When one N atom captured by the Al monovacancy in Ni2Al3 intermetallic (P-3m1, #164) (lowest-energy Al site, N coordinated by 4 Al, one Ni atom moved from its own sublattice to the Al sublattice) is calculated with r2SCAN, the Bader charge of N is -2.42 e and the Bader volume of N is 17.3 Å³.
When an S atom (in C4H9S; bonded to C, and to 2 Si of the surface) of reacted BuSH (split into C4H9S (on Si) and H (on Si)) on pristine (010) facet of Pnma NiSi (smallest lattice constant b) (surface coverage 0.89 nm⁻²) is calculated with r2SCAN on r2SCAN+rVV10 geometries (remark: the thin slab distorts; the surface is metastable, as it has a lower form; other products may be lower), the Bader charge of S (ground state) is -0.73 e, the Bader charge of S (with the core hole, counting its charge) is -0.51 e and the adsorbate's gain of Bader electrons with the core hole (which overstates the charge transfer) is 0.56.
We ran r2SCAN+rVV10 on R-type (parallel) bilayer GaS sliding from the AbbA BccB state to the AbbA CaaC state (in-plane lattice strained -4% along both axes, site letters run upward, cations lowercase and anions uppercase) (remark: not checked against measurements) and found that its energy of a shear domain wall (Frenkel-Kontorova model) is 0.716 eV/nm, its energy of a tensile domain wall (Frenkel-Kontorova model) is 1.194 eV/nm and its width of a tensile domain wall (Frenkel-Kontorova model) is 8.68 nm.
When the vacancy-F pair (Va_{O}–F_{O}) in α-quartz silicon dioxide (P3221, #154) (spin magnetic moments of 1 and 0 μB in charge states 0 and -1, respectively, metastable in charge state 0) is calculated with r2SCAN (remark: it has rearranged away from the named sites; one vibration describes it poorly; such values missed their lab check), the Huang Rhys factor (charge 0, from the geometry of charge -1) is 93, the effective phonon energy (charge 0, along the 0/-1 configuration coordinate) is 21 meV, the Huang Rhys factor (charge -1, from the geometry of charge 0) is 83, the effective phonon energy (charge -1, along the 0/-1 configuration coordinate) is 36 meV and the emission width at 0 K (hole capture at charge -1) is 0.61 eV.
We ran PW6B95-D3(BJ)//ωB97X-D3(BJ) on an intermediate species in the vapor-phase ligand exchange of CuI with Al(CH3)2Cl producing CuCl and Al(CH3)2I (spin multiplicity 1, containing both the breaking and the forming bonds) (remark: not checked against measurements) and found that its enthalpy at 298 K relative to the separated reactants is -146.1 kJ/mol.
When one Li atom on free-standing pristine graphene, at 2% biaxial tension is calculated with rev-vdW-DF2 on r2SCAN+rVV10 geometries (remark: not checked against measurements), the barrier to pass through the sheet from where it lands is 6.62 eV.
When the reaction C2H2* → 2 CH* on Si-terminated ZrSi2(021) (axes c < a < b) is calculated with optB88-vdW//rev-vdW-DF2 (remark: the same calculation in rev-vdW-DF2 missed its lab check), the activation barrier from the adsorbed reactant is 1.17 eV and the energy of the transition state relative to the gas-phase reactant is -1.29 eV.
We ran r2SCAN on HSE06 geometries on an Os substitutional on Sn (Os_{Sn}) in rutile stannic oxide (P42/mnm, #136) (charge +1, spin 3/2, about D2h symmetry, nucleus: O with 1 Os at 1.98 Å and 2 Sn at 2.12 Å, 1.98 Å from the atom with the most spin, mean of 2 alike) and found that its quadrupole coupling eQVzz/h of ¹⁷O is 6.12 MHz and its net spin on the atom (in its Voronoi cell) is 0.118 electrons.
We ran harmonic transition-state theory on RPBE//rev-vdW-DF2 on the reaction Ir(EtCp)(chd)* → Ir(EtCp)* + chd* on Ir(111) precovered with 5.6 CO per nm² (1.61 nm² cell, chd: 1,3-cyclohexadiene) (remark: the barrier may be too high, as the path starts above the reactants' lowest state; DFT didn't follow the whole path; may be too fast, as any rise to the separated fragments isn't counted; the reactant is unbound in this method, so this means little) and found that its log10 of the forward rate constant in s⁻¹ (200 °C) is -9.1, its log10 of the forward rate constant in s⁻¹ (300 °C) is -5.3 and its log10 of the forward rate constant in s⁻¹ (400 °C) is -2.6.
We ran ωB97M-V//ωB97X-D3(BJ) on gaseous Hf(CH3NCH2)(N(CH3)2)2Cp and found that its ground-state spin multiplicity is 2.
When vacancy-mediated Re diffusion in titanium disilicide (Cmcm, #63) (on the Ti site, paired with a V_Ti, axes a < c < b, rich limits from the pure elements or spontaneous vacancy formation, competing phases ignored) is calculated with PBEsol on r2SCAN geometries (remark: the same calculation in r2SCAN missed its lab check; an upper bound; diffusion in real samples may be far faster), the activation energy of diffusion with equilibrium vacancies (Ti-rich) is 7.34 eV and the activation energy of diffusion with equilibrium vacancies (Si-rich) is 5.32 eV.
When the reaction S(g) → S(surface) on S/CoSi2(111) (Si-Co-Si trilayer termination) at 16.4 S nm⁻², from the clean surface (1.10 nm² slab cell) is calculated with RPBE//r2SCAN+rVV10 (remark: not checked against measurements; a rebuilt layer, which a real surface needn't reach), the mean reaction energy (from zero up to this coverage) is -3.56 eV.
When a Ta substitutional on Si (Ta_{Si}) in 4H-silicon carbide (P63mc, #186) (polytype 4H, quasicubic (k) site of the Si sublattice, defect charge 0, total spin 1/2, local symmetry ≈ C1) is calculated with r2SCAN on HSE06 geometries (remark: not fully relaxed), the net spin on all the C atoms is 0.20 electrons, the net spin on all the Si atoms is 0.22 electrons and the net spin on all the Ta atoms is 0.58 electrons.
When Hf single atom + V_Se(top) + V_Se(bottom), nearest pair, in free-standing 1T-HfSe2 monolayer is calculated with r2SCAN+rVV10 (remark: this method missed its lab check; the empty opening is metastable), the binding energy (at its deepest site, against the free atom, positive if bound) is 5.21 eV, the energy relative to the free atom (at the transition state for passing through) is -4.04 eV, the energy relative to bulk Hf (at its deepest site) is 1.47 eV, the energy relative to bulk Hf (at the transition state for passing through) is 2.65 eV, the energy relative to an adatom on the pristine sheet (at its deepest site) is -0.71 eV and the energy relative to an adatom on the pristine sheet (at the transition state for passing through) is 0.47 eV.
We ran r2SCAN+rVV10 on AlN(0001), with OH on three in four of the top Al atoms and H2O on the rest, after adsorbing 8.0 HF per nm² (1.00 nm² cell) (remark: a rebuilt layer, which a real surface needn't reach; the polar slab has an unscreened field; the starting surface has a lower form) and found that its shift of the vacuum level from the unmodified surface (against the potential deep in the slab) is 0.26 eV.
When a Mg substitutional on Ge (Mg_{Ge}) in α-quartz germania (M_tot = 1 μ_B at q = +1, M_tot = 0 μ_B at q = 0) is calculated with HSE06 (remark: it has rearranged away from the named sites; the same atoms are lower as another defect; the carrier moves to other atoms on the way, and a lower barrier may exist; such barriers missed their lab check, and real ones can be far lower), the classical capture barrier from the configuration-coordinate curves (hole capture at charge 0) is 0.13 eV and the Marcus capture barrier (hole capture at charge 0) is 0.02 eV.
When one Cl atom captured by the Al monovacancy in titanium aluminide (P4/mmm, #123) is calculated with r2SCAN (remark: not checked against measurements; run without spin, though r2SCAN would give the crystal moments), the log10 of the vacancies per host atom needed to trap half of the Cl (100 °C) is -47.6, the log10 of the vacancies per host atom needed to trap half of the Cl (400 °C) is -26.8 and the log10 of the vacancies per host atom needed to trap half of the Cl (800 °C) is -17.1.
When an O atom (bonded to 3 In; 2.11 Å from the defect) at interstitial H (charge -1; as a hydroxyl; nearest metals Zn at 2.4 Å, Zn at 2.7 Å, Zn at 2.7 Å, In at 2.8 Å and In at 2.9 Å) in amorphous In-Zn-O with In:Zn = 2:1 is calculated with LAK on r2SCAN geometries (remark: such values missed their lab check; a learned potential made the glass; it may ionize in a larger cell; metals trap two of the electrons, and in HSE06 such forms are almost never as stable as charge +1; includes a lasting rearrangement of the glass), the quadrupole coupling C_Q of ¹⁷O is 4.34 MHz.
We ran ωB97M-V/SMD//B3LYP-D4 on Ge–Si bond cleavage in Ge(SiH3)2(OH)-SiH3 (a cluster model of SiGe) by aqueous F⁻ in the presence of NH4⁺ (1 M pre-complexed etchant, +3 explicit H2O, direct reaction, no adduct formed) (remark: this method missed its lab check; rough, as its top isn't a saddle; ωB97M-V's barriers for Ge and SiGe are far above those from measured etch rates) and found that its Gibbs energy barrier at 25 °C (largest rise from the reactants or any minimum reached first) is 144.9 kJ/mol and its log10 of the Eyring rate per bond in s⁻¹ (25 °C, 1 mol/L of preassociated etchant) is -12.6.
We ran rev-vdW-DF2 on an ordered monolayer of the thiol C11H25NS (R-SH → RS* + ½ H2, R = 11-aminoundecyl) on bare Pt(111) (5 molecules per nm², 1 per cell) (remark: this kind of calculation missed its lab check; such tilts were far too large) and found that its tilt of the tails from the surface normal is 33 degrees.
We ran r2SCAN ΔSCF on HSE06 geometries on a Si atom (bonded to 1 H at 1.75 Å and 4 C at 1.90 to 1.96 Å; bonded to the added H; 5.2 Å into the 4H-SiC from the interface) at interstitial H (charge -1; 3.8 Å into the 4H-SiC from the interface) in a stack of nitrided SiO2/4H-SiC(11-20) (remark: atoms' shifts narrowly missed their lab check; one small model of the interface; the frozen core made Si's shifts 12% too large in test molecules) and found that its core-level Si 2p binding-energy shift (relative to the mean line inside the 4H-SiC without the defect) is -0.57 eV.
We ran ωB97M-V//ωB97X-D3(BJ) on an intermediate species in the vapor-phase ligand exchange of Nb(CH3)Cl4 with Al(CH3)3 producing Nb(CH3)2Cl3 and Al(CH3)2Cl (spin multiplicity 1, containing both the breaking and the forming bonds) (remark: not checked against measurements) and found that its enthalpy at 298 K relative to the separated reactants is -52.8 kJ/mol.
When polar orthorhombic (Pca21) HfO2 with Sc on 6.25% of the cation sites and compensating vacancies on 1.56% of the O sites (epitaxial constraint: polar phase (111), biaxial strain +2%, orientation of lowest energy for this phase, 1 SQS, Hf30Sc2O63) is calculated with r2SCAN+rVV10 (remark: not checked against measurements), the shortest edge of the pseudocubic cell is 5.056 Å, the middle edge of the pseudocubic cell is 5.094 Å and the longest edge of the pseudocubic cell is 5.269 Å.
When the band of the antisymmetric Si-C stretch of CH3 bonded to Si (mixed with the rock of CH3 bonded to Si; skeletal bend at Si bonded to two C, Cl and N; one mode per cell) at the reacting site after the step N-H* + SiMe3Cl → N-SiMe2Cl* + CH4 on β-Si3N4(0001) surface terminated with 6.0 NH2 and 6.0 NH per nm² (1.5 nm² per periodic cell) is calculated with PBEsol (remark: not checked against measurements; the product may have lower forms), the infrared intensity (per cell, field normal to the surface) is 3.5 km/mol.
We ran r2SCAN on r2SCAN+rVV10 geometries on a surface Ru atom (bonded to 9 Ru, and to N of the adsorbate; 1.1 Å below the adsorbate-free surface's top heavy atom; one of 2 alike) beside intact adsorbed SiH2(NMe2)2 on O-precovered Ru(0001) (0.25 ML, hcp sites, 2×2) (surface coverage 0.99 nm⁻²) (remark: at best metastable, as a reacted form is lower; a bond of the surface opens) and found that its Bader charge of Ru (ground state) is 0.17 e, its Bader charge of Ru (with the core hole, counting its charge) is -0.13 e and its range of the initial-state Ru 3d5/2 shifts over the like atoms (highest less lowest) is 0.18 eV.
When the band of the bend of NH bonded to two Mo and N (the lower in wavenumber of 2 such; one mode per cell) at the reacting site after the step N2H4 → NHNH2* + H* (N2H4 dissociates at a bond to H) on Mo(110) with O occupying threefold hollows at half-monolayer coverage, (2×1) (1.1 nm² per periodic cell) is calculated with rev-vdW-DF2 (remark: such values missed their lab check in r2SCAN+rVV10; the product may have lower forms), the harmonic wavenumber is 725 cm-1.
When an F atom (bonded to W, and to Co of the surface; F-W 1.94 Å, F-surface Co 2.14 Å; one of 2 alike) of intact adsorbed WF6 on bare (0001)-oriented cobalt surface (surface coverage 1.19 nm⁻²) is calculated with RPBE ΔSCF on r2SCAN+rVV10 geometries (remark: not checked against measurements; partly dissociated, with a bond stretched by over 18%), the core-level F 1s binding-energy shift (relative to F bonded to W in gaseous WF6, after adding the adsorbate-free surface's work function) is -4.04 eV.
We ran DD-PBE0 on HSE06 geometries on a Rh interstitial defect (Rh_{i}) in gallium(III) nitride (charge +2, spin 1/2, about Cs symmetry, nucleus: Ga with 4 N at 1.92 to 1.96 Å, 3.88 Å from the atom with the most spin) (remark: the isotropic part lacks core polarization) and found that its isotropic ⁶⁹Ga hyperfine coupling a is 32.6 MHz and its axial ⁶⁹Ga hyperfine coupling b (A∥ = a + 2b) is 4.25 MHz.
When an La atom occupying an W site in amorphous W2C (arithmetic mean over sites) is calculated with RPBE on r2SCAN geometries (remark: not checked against measurements; a learned potential made the glass), the substitution energy (against bulk La and bulk W) is 1.16 eV.
When an ordered monolayer of the amine C12H27N (R-NH2 → RNH2*, R = dodecyl) on bare (110) surface of RuO2 (molecular coverage 2.55 nm⁻², 1 per periodic cell) is calculated with r2SCAN+rVV10 on rev-vdW-DF2 geometries (remark: not checked against measurements; r2SCAN+rVV10's magnetism here may be an artefact; without spin, though the layer may be magnetic), the reaction energy per molecule (from the uncoated surface and the gas, negative if favourable) is -3.16 eV.
When HI* → H* + I* on IrAl(110) (Al/Ir-terminated) with 4.9 I/nm² preadsorbed (slab cell with a surface area of 1.02 nm²) is calculated with rev-vdW-DF2 (remark: this method missed its lab check on clean surfaces' barriers), the activation barrier from the adsorbed reactant is 0.14 eV and the reverse activation barrier from the separately adsorbed products is 1.14 eV.
We ran ωB97M-V/C-PCM//B3LYP-D4 on the oxidative attack of H2O2 on the Ge–Si bond of the GeH2(SiH3)–SiH3 cluster model of SiGe in water (1 additional explicit water molecule(s), etchant 1 mol/L, stepwise oxidation) (remark: this method missed its lab check) and found that its Gibbs energy of the reactant complex relative to the separated reactants (25 °C) is 34.5 kJ/mol, its Gibbs energy of the first transition state relative to the separated reactants (Si-O forms, 25 °C) is 151.4 kJ/mol, its Gibbs energy of the intermediate relative to the separated reactants (with the bond whole, 25 °C) is 149.7 kJ/mol, its Gibbs energy of the second transition state relative to the separated reactants (Ge-O forms, Ge-Si breaks and O-O breaks, 25 °C) is 143.3 kJ/mol and its Gibbs energy of the product complex relative to the separated reactants (25 °C) is -392.4 kJ/mol.